When ScTaP2 [R3m] is calculated with r2SCAN meta-GGA, the absorptive part of the interband relative permittivity at 0.5 eV is 8.9, the absorptive part of the interband relative permittivity at 0.75 eV is 8.6, the absorptive part of the interband relative permittivity at 1 eV is 18, the absorptive part of the interband relative permittivity at 1.25 eV is 27, the absorptive part of the interband relative permittivity at 1.5 eV is 29 and the absorptive part of the interband relative permittivity at 2 eV is 20. When MoGa$_2$MnO$_6$ [C2/c] is calculated with r2SCAN+U, the calculated min. direct gap is 1.47 eV. We ran r2SCAN+rVV10 on Np$_3$LiCs$_3$Se$_8$ [R$\bar{3}$m] and found that its size of the spin moment per neptunium atom with spin-orbit interaction included is 2.88 μB. When PbNa$_2$KF$_8$ [P2/m] is calculated with r2SCAN meta-GGA, the magnitude of e²qQ/h at the Na site is 2.97 MHz, the frequency of the uppermost Na NQR line is 1.49 MHz, the electric field gradient (EFG) V$_{zz}$ at lead nuclei is 9.69 ×10²¹ V/m² and the Pb-site field-gradient asymmetry parameter is 0.67. When AgPdLa$_2$ [Amm2] is calculated with r2SCAN meta-GGA, the reflectance at a wavelength of 450 nm is 41 %, the reflectance at a wavelength of 550 nm is 47 %, the reflectance at a wavelength of 633 nm is 50 % and the reflectance at a wavelength of 650 nm is 51 %. We ran r2SCAN meta-GGA on RuHfInO$_6$ [P4$_2$nm] and found that its magnetic moment per atom is 0.0 μ_B/atom. When PuI$_2$Cl$_6$ [C2/c] is calculated with r2SCAN+rVV10, the Pu–Cl nearest-neighbor distance is 2.48 Å and the I–Cl nearest-neighbor distance is 2.55 Å. We ran r2SCAN meta-GGA on Pt$_2$IrV$_3$ [P4/mmm] and found that its average net Bader charge per V atom is 1.14 e, its average net Bader charge per Ir atom is -1.21 e and its average net Bader charge per Pt atom is -1.11 e.